Calculated properties

- monoclinic HfO₂, Hf-site Y adjacent to Hf-site Y, charge -1, spin 1/2, about C1 symmetry, nucleus: Hf with 7 O at 2.04 to 2.26 Å, 3.89 Å from the atom with the most spin: DD-PBE0 on HSE06 geometries (remark: a lower, rearranged state exists; the isotropic part lacks core polarization) isotropic ¹⁷⁷Hf hyperfine coupling a -2.98 MHz, axial ¹⁷⁷Hf hyperfine coupling b (A∥ = a + 2b) -0.06 MHz